DFT results

Formula	Symmetry	Case	Method	Remark	Result
AgAu5In2	Pmm2	-	r2SCAN	-	density 14.89 g/cm³; mean distance to the nearest neighbour 2.906 Å; lattice constant a 4.705 Å; lattice constant b 6.059 Å; lattice constant c 5.172 Å; mean distance from the Ag site to its 12 nearest neighbours 2.965 Å
tetragonal AlKTe2	#84	biaxially strained by +3% in the (001) plane, cell otherwise fixed	WC	-	computed band gap 2.19 eV
rhombohedral Co3RuY2	#166	-	N12	-	computed band gap 0.00 eV
trigonal Zr3NbSe5Te3	#156	at the lattice parameters of NbMo3Se5Te3	r²SCAN+D3(BJ)	-	density of states within about 0.4 eV of the Fermi level 0.693 states/eV per atom
C4H10N2O2	Pnma	+1.6% biaxial strain in the (100) plane	r²SCAN+D4	-	hole mass (harmonic mean over directions) 3.350 m_e; energy relative to the unstrained cell 0.670 meV/atom; mean in-plane stress, positive in tension 0.740 GPa
PtPd2Zn6	C2/m	-	MACE-MPA-0 (machine-learned potential)	without LO-TO splitting	highest zone-center phonon frequency 179 cm-1
M'-TaLuO4	#13	-2% (100) biaxial strain	HSEsol	-	computed smallest direct gap 5.787 eV
Ca2Ru3O8	C2/m	-	r2SCAN	doubtful; without LO-TO splitting	highest zone-center phonon frequency 731 cm-1